Computed values

tetragonal ScZr3Sn2 intermetallic (P-4m2), neutral vacancy on the tin sublattice (VSn), 24-atom supercell, elemental reference states; vdW-DF3-opt1 (remark: doubtful: it includes the strain energy of another functional's geometry); formation energy: 4.07 eV
tetragonal barium magnesium palladium antimonide (Ba2MgPd4Sb3) (P-4m2), neutral antisite antimony on the palladium sublattice (SbPd) (site 1 of 3), 40-atom supercell, elemental reference states; DFT-HSE06 (remark: doubtful: it includes the strain energy of another functional's geometry); formation energy: 1.59 eV
rhombohedral zirconium niobium carbide (Zr4NbC5) (R-3m), neutral vacancy on the carbon sublattice (VC) (site 2 of 3), 30-atom supercell, elemental reference states; optB88-vdW (remark: doubtful: it includes the strain energy of another functional's geometry); formation energy: 1.27 eV
cubic strontium niobium oxide (Sr6NbO8) (Fm-3m), neutral vacancy on the oxygen sublattice (VO) (5-fold site), 30-atom supercell, elemental reference states; DFT-PBEsol; formation energy: 6.26 eV
Bi2Se3 (R-3c), neutral Se interstitial, 30-atom cell, Se-rich; DFT-HSE06 (remark: doubtful: it includes the strain energy of another functional's geometry); formation energy: 0.77 eV
Ti2Ru (Cmcm), neutral Ru vacancy, 36-atom cell, Ti-rich; PET-MAD-S 1.6 (machine-learned potential); formation energy: 1.17 eV
monoclinic Si6GeSn5 (Cm), neutral antisite silicon on the tin sublattice (SiSn) (site 4 of 5), 36-atom supercell, elemental reference states; r2SCAN+rVV10; formation energy: -0.19 eV
triclinic zinc titanium oxide (ZnTiO3) (P-1), neutral vacancy on the oxygen sublattice (VO) (4-fold site), 30-atom supercell, elemental reference states; DFT-r2SCAN; formation energy: 4.95 eV
cubic Ta7Ir intermetallic (Pm-3), neutral vacancy on the tantalum sublattice (VTa) (12-fold site), supercell of 32 atoms, under tantalum-rich conditions; r2SCAN+SOC; formation energy: 3.40 eV
tetragonal indium gallium tungsten oxide (InGaWO6) (P-42_1m), neutral antisite gallium on the tungsten sublattice (GaW), 36-atom supercell, elemental reference states; DFT-HSE06 (remark: doubtful: it includes the strain energy of another functional's geometry); formation energy: 8.19 eV
MgLa2Sn9 (P4/mmm), neutral Mg-on-La antisite, 24-atom cell, from the pure elements; PET-MAD-S 1.6 (machine-learned potential); formation energy: 2.65 eV
tetragonal Cr8Rh intermetallic (I4/mmm), neutral vacancy on the chromium sublattice (VCr) (8-fold site), supercell of 27 atoms, under rhodium-rich conditions; MACE-MPA-0 (machine-learned potential); formation energy: 2.12 eV
tetragonal ZrMnPt2 intermetallic (P4/mmm), neutral interstitial carbon (C_i), 32-atom supercell, elemental reference states; DFT-r2SCAN; formation energy: 1.69 eV
tetragonal barium rhodium phosphide (BaRh2P2) (I4/mmm), neutral antisite rhodium on the phosphorus sublattice (RhP), 25-atom supercell, elemental reference states; vdW-DF3-opt1 (remark: doubtful: it includes the strain energy of another functional's geometry); formation energy: 1.46 eV
orthorhombic Mo3ReS6Te2 (Pmm2), neutral vacancy on the sulfur sublattice (VS) (site 3 of 3), 24-atom supercell, elemental reference states; HSE06+D3(BJ) (remark: doubtful: it includes the strain energy of another functional's geometry); formation energy: 4.04 eV
tetragonal YScZn6 intermetallic (P4/mmm), neutral antisite yttrium on the scandium sublattice (YSc), 32-atom supercell, elemental reference states; DFT-PBEsol; formation energy: 0.04 eV